Computed values

## In$_{2}$Ga$_{3}$AlN$_{6}$ (P3m1, No. 156)
DFT (r2SCAN) results
orientationally averaged effective hole mass (harmonic average): 0.567 m_e